r2SCAN meta-GGA gives tetragonal NbNi₂Ru intermetallic (space group P4/mmm) a universal anisotropy index A^U of 0.92.
r2SCAN meta-GGA gives CoS2 (space group Pnnm) a universal anisotropy index A^U of 1.3.
r2SCAN+rVV10 predicts that rhombohedral GeSbTe₃ (space group R3m) has a universal anisotropy index A^U of 0.95.
r2SCAN+rVV10 predicts that trigonal WMo₃Te₂Se₂S₄ (space group P3m1) has a universal anisotropy index A^U of 3.3.
r2SCAN meta-GGA gives Zr4Co4Ge7 (space group I4/mmm) a universal anisotropy index A^U of 0.09.
r2SCAN meta-GGA gives tetragonal LaNiCuSn₂ intermetallic (space group P4/nmm) a universal anisotropy index A^U of 0.68.
r2SCAN meta-GGA gives tetragonal Y₂Pd₄GeSi₃ (space group P4̄m2) a universal anisotropy index A^U of 0.31.
r2SCAN+U gives BaMo(PO4)2 (space group P-3) a universal anisotropy index A^U of 0.74.
r2SCAN meta-GGA predicts that LaY5Mg4 (space group P4/mmm) has a universal anisotropy index A^U of 2.8.
r2SCAN meta-GGA predicts that FePdPt4 (space group P4/mmm) has a universal anisotropy index A^U of 0.78.
r2SCAN meta-GGA gives tetragonal Rh₃Si (rhodium silicide) (space group I4/mcm) a universal anisotropy index A^U of 0.06.
r2SCAN meta-GGA gives CoZnGa (space group Pmmm) a universal anisotropy index A^U of 1.1.
r2SCAN+rVV10 gives MnTeSe (space group P3m1) a universal anisotropy index A^U of 2.5.
r2SCAN meta-GGA gives Mn5Co (space group Cmmm) a universal anisotropy index A^U of 2.1.
r2SCAN meta-GGA predicts that cubic Pd₆PtAg intermetallic (space group Fm3̄m) has a universal anisotropy index A^U of 0.77.
r2SCAN meta-GGA gives Pd3Pt7 (space group C2/m) a universal anisotropy index A^U of 0.37.
r2SCAN meta-GGA predicts that HfVRh4Zn2 (space group P4/mmm) has a universal anisotropy index A^U of 1.2.
r2SCAN meta-GGA predicts that Ti3PdN (space group Imma) has a universal anisotropy index A^U of 0.43.
r2SCAN meta-GGA gives Ba8Bi10O27 (space group R-3) a universal anisotropy index A^U of 0.13.
r2SCAN meta-GGA gives tetragonal Sr₂MnPd₃Sb₄ (strontium manganese palladium antimonide) (space group P4̄m2) a universal anisotropy index A^U of 0.20.
r2SCAN meta-GGA gives cubic MnAu₂Zn intermetallic (space group Fm3̄m) a universal anisotropy index A^U of 12.
r2SCAN meta-GGA gives LaAu2Ge2 (space group P4/nmm) a universal anisotropy index A^U of 0.61.
r2SCAN meta-GGA predicts that cubic Ca₂Ir₃O₉ (calcium iridium oxide) (space group Im3̄) has a universal anisotropy index A^U of 0.41.
r2SCAN meta-GGA predicts that orthorhombic SrAgZn₂Sn intermetallic (space group Imm2) has a universal anisotropy index A^U of 1.9.
r2SCAN+U predicts that Sr3FeGe2O9 (space group P-3m1) has a universal anisotropy index A^U of 0.34.
r2SCAN meta-GGA gives tetragonal YNi₂Ga₂ intermetallic (space group P4/nmm) a universal anisotropy index A^U of 0.84.
r2SCAN meta-GGA predicts that tetragonal CoPd₂Pt intermetallic (space group P4mm) has a universal anisotropy index A^U of 1.6.
r2SCAN meta-GGA predicts that orthorhombic Pd₅Zn intermetallic (space group Cmmm) has a universal anisotropy index A^U of 1.5.
r2SCAN meta-GGA predicts that tetragonal Zr₃Au₂In intermetallic (space group P4/mmm) has a universal anisotropy index A^U of 1.2.
r2SCAN meta-GGA gives Sc2AgGa3 (space group Pmm2) a universal anisotropy index A^U of 0.19.
r2SCAN+U gives tetragonal Sr₂NiNbO₆ (strontium nickel niobium oxide) (space group I4/m) a universal anisotropy index A^U of 0.50.
r2SCAN meta-GGA gives Bi5In2O12 (space group C2/m) a universal anisotropy index A^U of 0.64.